Computed values

With r2SCAN, we obtain for Zn₂Ga₂O₅ (P6₃/mmc, no. 194) a shear modulus G of 54 GPa and a Young's modulus E of 147 GPa.

Calculations on BiSc₄IrSb₄I₃₀ (P1, no. 1) with r²SCAN+rVV10 yield an E_f of -0.78 eV atom⁻¹.

Calculations on V₆ReTc (I4/mmm, no. 139) with r2SCAN yield a calculated density of 9.13 g/cm³, an energy of cohesion of 5.52 eV atom⁻¹ and a density of states at the Fermi level of 0.789 per eV per atom.

Calculations on the (0001) Sm₆MoO₁₂ surface (R3̄, no. 148) with band alignment (HSE06, as a correction to r²SCAN+rVV10) (remark: 4f levels left out) yield a lowest barrier to carrier injection from silicon with the HSE06 hybrid functional of 1.11 eV, an energy barrier for hole transfer from silicon at the most stable face with the HSE06 hybrid functional of 1.22 eV and a ΔEc relative to Si (HSE06, lowest-energy surface) of 1.11 eV.

Calculations on AgPb₇Al₁₆Se₁₆S₁₆ (P2, no. 3) with HSEsol (remark: the magnetic order is undecided) yield a maximum local magnetic moment of 0.24 μB and a volume magnetization μ0M of 0.01 T.

Calculations on LiCuCdGeSe2S2 (Pmn21) with r²SCAN+rVV10 yield a calculated bandgap of 0.00 eV.

Calculations on CaTa₃Ru₄ (Im3̄m, no. 229) with r2SCAN yield a bulk modulus B of 226 GPa.

Calculations on Cr₅B₄ (P4₂/mmc, no. 131) with r2SCAN yield a V/N of 8.7 Å³/atom.

Calculations on Na₃Be₂ZnP₃ (Cmcm, no. 63) with r2SCAN yield a net spin moment of 0.00 μB/atom.

Calculations on CsGaSiSe₄ (I4̄, no. 82) with r²SCAN+rVV10 yield a net spin moment of 0.00 μB/atom.

Calculations on ordered Hg₀.₂₅Zn₀.₇₅ (P6₃/mmc, no. 194) with r2SCAN yield a bulk modulus B of 62 GPa.

Calculations on Ni₂PtGa (P4/mmm, no. 123) with PBEsol yield a calculated density of 12.88 g/cm³ and a density of states at the Fermi level of 0.86 per eV per atom.

Calculations on the (101̄) Na₂Pt₂CuAg surface (C2/m, no. 12) with r2SCAN (remark: on (10−1), with the saddle 0.19 eV below the gas) yield an activation barrier Ea for dissociative adsorption of H₂O(g) calculated with the r2SCAN functional of 0.00 eV.

Calculations on Co₅Ge (C2/m, no. 12) with r2SCAN yield a maximum local magnetic moment of 1.91 μB, a volume magnetization μ0M of 1.46 T, a magnitude of the spin polarisation of the Fermi-level density of states of 56 % and a magnetic energy difference ΔE = E_other − EFM (lowest-energy other order) of 30 meV per magnetic atom.

Calculations on MnPtSb (F4̄3m, no. 216) with r2SCAN yield a net spin moment of 1.39 μB/atom. Experiment gives it a saturation moment per atom of 1.38 μB (C1b).

With r2SCAN, we obtain for NH₄Cd₂F₅ (Pnma, no. 62) a V/N of 10.2 Å³/atom.